Computed values

* hexagonal lanthanum oxide (P3̄m1), Gd_La center: r2SCAN meta-GGA (remark: this charge state isn't settled; may be far off, from a poor partition) QTAIM charge of the Gd atom with the defect in the -1 charge state 2.14 e